{"formula": "ZrCl4", "sg": "P2/c", "xc": "TPSS", "remark": "doubtful", "electron effective mass [m_e]": 3.29}
{"formula": "Ba2HfZrS6", "sg": "P21/c", "xc": "rev-vdW-DF2", "electron effective mass [m_e]": 0.28}
{"formula": "V2MoO8", "case": "2D slab", "xc": "DFT (PBE)", "electron effective mass [m_e]": 0.95}
{"formula": "Ta2VNbO10", "sg": "Amm2, no. 38", "xc": "DFT (PBE)", "remark": "doubtful", "electron effective mass [m_e]": 1.28}
{"formula": "MgPb3O4", "sg": "I4mm", "xc": "rev-vdW-DF2", "electron effective mass [m_e]": 0.48}
{"formula": "CdPb3S2Se2", "sg": "I4/mmm, no. 139", "xc": "DFT (r2SCAN)", "electron effective mass [m_e]": 0.31}
{"formula": "InAlGa2O6", "sg": "R3, no. 146", "xc": "DFT (PBE)", "electron effective mass [m_e]": 0.23}
{"formula": "3R-MoS2", "sg": "R3m, no. 160", "case": "2D slab, 5 layers thick", "xc": "PBE+D3(BJ)", "electron effective mass [m_e]": 0.73}
{"formula": "CdPb3O4", "sg": "P4mm", "xc": "rev-vdW-DF2", "electron effective mass [m_e]": 0.50}
{"formula": "In2Al5Ga3Sb10", "sg": "Pm, no. 6", "xc": "DFT (PBEsol)", "remark": "doubtful: the gap is so narrow that the bands may be inverted", "electron effective mass [m_e]": 0.12}
{"formula": "ScGe2SbS5", "sg": "P3m1, no. 156", "xc": "MS2", "electron effective mass [m_e]": 0.76}
{"formula": "In2SeS", "sg": "Pmn21, no. 31", "xc": "DFT (PBEsol)", "electron effective mass [m_e]": 0.32}
{"formula": "Hf2ZrS6", "sg": "C2/m, no. 12", "case": "2D slab, 2 layers thick", "xc": "optB88-vdW", "remark": "doubtful", "electron effective mass [m_e]": 0.47}
{"formula": "InSbSe3", "sg": "R3m, no. 160", "case": "2D slab, 2 layers thick", "xc": "r²SCAN+D4", "remark": "doubtful", "electron effective mass [m_e]": 0.19}
{"formula": "CdHgMgZnSe4", "sg": "Aem2, no. 39", "xc": "DFT-LDA", "electron effective mass [m_e]": 0.06}
{"formula": "AlGa5As4Sb2", "sg": "P1, no. 1", "xc": "r²SCAN+D3(BJ)", "electron effective mass [m_e]": 0.05}
{"formula": "Y2InAlO6", "sg": "R3", "xc": "DFT (PBE)", "electron effective mass [m_e]": 0.42}
{"formula": "SnSiO4", "sg": "C2, no. 5", "xc": "DFT (PBE)", "electron effective mass [m_e]": 0.62}
{"formula": "YScAl2N4", "sg": "Pmm2, no. 25", "xc": "DFT (PBE)", "electron effective mass [m_e]": 0.37}
{"formula": "Mg2Zn2Br3Cl5", "sg": "P1, no. 1", "xc": "PBE+D3(BJ)", "electron effective mass [m_e]": 0.42}
{"formula": "In2Al2As2SbP", "sg": "Pm, no. 6", "xc": "r²SCAN+D3(BJ)", "electron effective mass [m_e]": 0.08}
{"formula": "InGaAl4P4As2", "sg": "C2, no. 5", "xc": "SCAN", "remark": "doubtful", "electron effective mass [m_e]": 0.37}
{"formula": "LaOI", "sg": "P4/nmm", "case": "sheet, 1 layer", "xc": "optB86b-vdW", "electron effective mass [m_e]": 0.68}
{"formula": "In5GaTe2Se4", "sg": "Cm, no. 8", "xc": "r²SCAN+rVV10", "electron effective mass [m_e]": 0.09}
{"formula": "BiBr3", "sg": "C2/m, no. 12", "xc": "DFT-LDA", "electron effective mass [m_e]": 0.63}
{"formula": "Al8SbAs5Bi2", "sg": "I-42m", "xc": "mBJ", "electron effective mass [m_e]": 0.14}
{"formula": "Zn2Cd2S2SeTe", "sg": "Pm", "xc": "mBJ", "electron effective mass [m_e]": 0.22}
{"formula": "Sc2Ge2Se3S2", "sg": "P-3m1, no. 164", "xc": "rVV10", "electron effective mass [m_e]": 0.30}
{"formula": "HfGeSi4N8", "sg": "Pm, no. 6", "xc": "DFT (PBEsol)", "electron effective mass [m_e]": 0.65}
{"formula": "PtZnO2", "sg": "P4/nmm, no. 129", "case": "2D slab, 3 layers thick", "xc": "DFT (PBE)", "remark": "doubtful: the result may have an error that comes from the set-up or the analysis", "electron effective mass [m_e]": 0.15}
{"formula": "GaAl2PAs2", "sg": "I-4m2, no. 119", "xc": "DFT (PBE)", "electron effective mass [m_e]": 0.12}
{"formula": "HgZn4S5", "sg": "R3m, no. 160", "xc": "DFT (PBEsol)", "electron effective mass [m_e]": 0.13}